DFT results

Calculations on a (1 0 0) slab of SrHN (I4mm, No. 107) (slab thickness = 9.4 Å) with DFT-PBEsol yield a theoretical E_gap of 0.4 eV. With DFT-HSE06, we obtain for a (1 1 0) slab of Pd3Ni2 intermetallic (C2/c, No. 15) (slab thickness = 8.2 Å) a density of states within about 0.2 eV of the Fermi energy of 0.307 states/eV per atom, a spin polarisation in the vicinity of the Fermi level of -34.71 % and a max. atomic spin moment m_s of 1.550 μB. Calculations on Ra2SrPo3 (P-3m1) with DFT-PBEsol (remark: without LO-TO splitting) yield a highest phonon wavenumber at q = 0 (without LO–TO splitting) of 121 cm^-1. Calculations on a (11-20) slab of Cr4AlGeC2 (P-6m2, No. 187) (slab thickness = 5.7 Å) with DFT-HSE06 yield a density of states within about 0.2 eV of the Fermi energy of 0.193 states/eV per atom, a spin polarisation in the vicinity of the Fermi level of -6.70 % and a max. atomic spin moment m_s of 2.851 μB. Calculations on the neutral oxygen vacancy (V_O) (4-fold site) in scandium rhenium oxide (Sc6ReO12) (R-3, No. 148) (38 atoms per supercell, pure elements as reference) with DFT-r2SCAN yield a ΔE_f of 4.2 eV. Calculations on a (100) film of V4N3 (about 8 Å thick) with DFT-PBEsol yield a theoretical E_gap of 0.0 eV. Calculations on a (110) thin film of Y3Zn2Ga intermetallic (t ≈ 8 Å, outermost Ga atoms replaced with Sn) with DFT-PBEsol yield an average distance from each atom to its closest neighbor of 2.996 Å, a distance between the outermost atomic planes of 5.903 Å and a separation between a replacement atom and the closest atom in the rest of the thin film of 3.075 Å. With optPBE-vdW, we obtain for a freestanding sheet of ordered Hf0.75Ti0.25S0.5Se1.5 (C2/m, No. 12) (thickness of 2 layers) an ionisation energy of 5.7 eV.